formula  symmetry  theory  remark  result
cubic ScCu4Al  #216  r²SCAN  -  heat of formation -0.31 eV per atom
tetragonal Ba2La3Cu4O10  #107  r²SCAN  -  mean atomic volume 15.0 Å³ per atom
BaLa2ThSe6  Pmc21  r2SCAN+rVV10  -  mean atomic volume 29.2 Å³ per atom
tetragonal DyZnSb2  #129  r²SCAN  4f moments left out  magnetic moment per atom 0.00 Bohr magnetons per atom